Formula, Space group, Case, Functional, Remark, Result
Cu4Al, P213, "point defect Hg_Al, 1/8 substitution", DFT-r2SCAN, -, electronic density of states near the Fermi level (within about 0.4 eV) 0.292 states/eV per atom
La2GaTe, Cmcm, -, MS-PBEl, -, electronic density of states near the Fermi level (within about 0.4 eV) 0.757 states/eV per atom
Sc4ZrNi2Bi, Fmmm, -, optB86b-vdW, -, electronic density of states near the Fermi level (within about 0.4 eV) 1.124 states/eV per atom
Ba2IrMnO6, Fm-3m, "point defect v_Ir^×, supercell of 40 atoms", r2SCAN+rVV10, -, electronic density of states near the Fermi level (within about 0.4 eV) 0.435 states/eV per atom; DOS spin polarization near EF 56.23 %; total spin moment ms of the cell 20.09 μB; highest spin moment of any atom 3.200 μB
Ca7In3O2, Cmmm, "neutral In vacancy (next to 10 Ca and 2 In), 24-atom cell", DFT (LDA), "doubtful: the average over energy may be far from the value at the Fermi level itself, and can even change the other way", electronic density of states near the Fermi level (within about 0.4 eV) 0.441 states/eV per atom
Y4HfN5, I4/m, "point defect S_N (next to 2 Hf and 4 Y), 1/15 substitution", DFT-PBEsol, -, electronic density of states near the Fermi level (within about 0.4 eV) 0.165 states/eV per atom
LaCoAs2, C2/m, -, DFT-r2SCAN, -, electronic density of states near the Fermi level (within about 0.4 eV) 0.549 states/eV per atom; DOS spin polarization near EF 6.52 %; highest spin moment of any atom 0.886 μB
hexagonal WC, P-6m2, "Zr substituting for W, 1 in 18", DFT-r2SCAN, -, electronic density of states near the Fermi level (within about 0.4 eV) 0.241 states/eV per atom
Ni4Ga3Ge, R3, "point defect v_Ge^×, supercell of 32 atoms", r2SCAN-L, -, electronic density of states near the Fermi level (within about 0.4 eV) 0.414 states/eV per atom
Sb4Se3, C2/m, -, HSE06+D3(BJ), -, electronic density of states near the Fermi level (within about 0.4 eV) 0.087 states/eV per atom
Cd5Sn3Se8, R-3m, -, DFT-PBEsol, -, electronic density of states near the Fermi level (within about 0.4 eV) 0.155 states/eV per atom
Nb5Fe4Si4, I4/m, "point defect Nb_Fe^×, supercell of 26 atoms", TM, -, electronic density of states near the Fermi level (within about 0.4 eV) 0.648 states/eV per atom
La4SnAsS2, P2/m, -, DFT-HSE06, -, electronic density of states near the Fermi level (within about 0.4 eV) 0.264 states/eV per atom
L10 TaIr, -, "point defect H_i^×, supercell of 32 atoms", mBEEF, -, electronic density of states near the Fermi level (within about 0.4 eV) 0.688 states/eV per atom
La6SbBi5, C2/m, "point defect Sn_Bi (site 1 of 3), 1/15 substitution", HSEsol, -, electronic density of states near the Fermi level (within about 0.4 eV) 0.208 states/eV per atom
MgAg2TeSe4, Imma, "neutral Se-on-Ag antisite (site 1 of 2), 32-atom cell", HISS, doubtful, electronic density of states near the Fermi level (within about 0.4 eV) 0.114 states/eV per atom
CuO, I4/m, "point defect H_i^×, supercell of 32 atoms", HSEsol, -, electronic density of states near the Fermi level (within about 0.4 eV) 0.362 states/eV per atom
TaNbWSi6, Fmm2, -, DFT-HSE06, -, electronic density of states near the Fermi level (within about 0.4 eV) 0.207 states/eV per atom
Y2Pd6B, P4/mmm, "point defect v_Pd^× (12-fold site), supercell of 36 atoms", GAM, -, electronic density of states near the Fermi level (within about 0.4 eV) 0.383 states/eV per atom
NbW7, P4/mmm, "point defect Mo_W (site 4 of 4), 1/28 substitution", DFT-HSE06, -, electronic density of states near the Fermi level (within about 0.4 eV) 0.307 states/eV per atom
La2Fe2GeSi, P4mm, "Ga substituting for Si, 1 in 4", HISS+SOC, "doubtful: the cells may be in different spin or electronic states, so their differences needn't come from the stated change", electronic density of states near the Fermi level (within about 0.4 eV) 0.576 states/eV per atom
La2Cu2O5, Pbam, "point defect Ca_La, 1/8 substitution", DFT-HSE06, -, electronic density of states near the Fermi level (within about 0.4 eV) 0.163 states/eV per atom
Ir2HgO6, P-31m, "neutral Ir interstitial, 27-atom cell", AM05, -, electronic density of states near the Fermi level (within about 0.4 eV) 0.617 states/eV per atom; total spin moment ms of the cell 0.000 μB; highest spin moment of any atom 0.000 μB
TaNi2AlGe2, I4mm, -, BEEF-vdW, -, electronic density of states near the Fermi level (within about 0.4 eV) 0.433 states/eV per atom